DFT results

hexagonal Zn4InGaO7 in P6_3/mmc, +3% uniaxial strain along [1-100], other dimensions held by r2SCAN+D3(BJ)-ATM -> ε_∞ (isotropic average) 4.221, long-wavelength index of refraction (isotropic average) 2.054
Rb2ZrCl6 in R-3 by DFT (PBEsol) -> ε_∞ (isotropic average) 3.063, long-wavelength index of refraction (isotropic average) 1.750, birefringence n_∥ − n_⊥ relative to the optic axis 0.000
monoclinic Rb2BiSbO4 in C2 by r2SCAN+D3(BJ)-ATM -> ε_∞ (isotropic average) 3.577, long-wavelength index of refraction (isotropic average) 1.891
monoclinic Rb6Cl2IBr3 in C2 by DFT (PBEsol) -> ε_∞ (isotropic average) 2.582, long-wavelength index of refraction (isotropic average) 1.607
BaLuO6Br in P312, at 6 GPa by DFT (PBEsol) (remark: doubtful) -> ε_∞ (isotropic average) 4.195, long-wavelength index of refraction (isotropic average) 2.048
monoclinic Ba2SiS4 (barium thiosilicate) in P2_1/m by DFT (PBEsol) -> ε_∞ (isotropic average) 5.080, long-wavelength index of refraction (isotropic average) 2.254
orthorhombic CdAlInO4 in Imma by r2SCAN+D3(BJ) -> ε_∞ (isotropic average) 3.966, long-wavelength index of refraction (isotropic average) 1.991
monoclinic KRb3Pd2O4 in Cm by r2SCAN+D3(BJ) -> ε_∞ (isotropic average) 4.191, long-wavelength index of refraction (isotropic average) 2.047
Zn6S2TeSe3 in P1, +1.5% uniaxial strain along [001] by DFT (PBEsol) (remark: doubtful) -> ε_∞ (isotropic average) 7.347, long-wavelength index of refraction (isotropic average) 2.711
Ba2SiGeO6 in P21 by DFT (r2SCAN) -> ε_∞ (isotropic average) 2.947, long-wavelength index of refraction (isotropic average) 1.717
tetragonal Na2AgPO4 in I-42m by r2SCAN+D3(BJ)-ATM -> ε_∞ (isotropic average) 2.750, long-wavelength index of refraction (isotropic average) 1.658, birefringence n_∥ − n_⊥ relative to the optic axis -0.114
orthorhombic CsKAgAs in Ama2 by DFT (PBEsol) (remark: doubtful) -> ε_∞ (isotropic average) 7.223, long-wavelength index of refraction (isotropic average) 2.688
monoclinic BaSrCaB2O6 in Cm by DFT (PBEsol) -> ε_∞ (isotropic average) 3.392, long-wavelength index of refraction (isotropic average) 1.842
monoclinic Li2ZnSnSe2Te2 in C2, on the lattice of Li2CdSnSe2Te2 by DFT (PBEsol) (remark: doubtful) -> ε_∞ (isotropic average) 8.104, long-wavelength index of refraction (isotropic average) 2.847
trigonal CsTiO6Cl in P312, +2.4% biaxial strain in the (0001) plane by DFT (PBEsol) (remark: doubtful) -> ε_∞ (isotropic average) 4.091, long-wavelength index of refraction (isotropic average) 2.023
NaAlSbH in R3m by AK13 -> ε_∞ (isotropic average) 5.522, long-wavelength index of refraction (isotropic average) 2.350, birefringence n_∥ − n_⊥ relative to the optic axis -0.686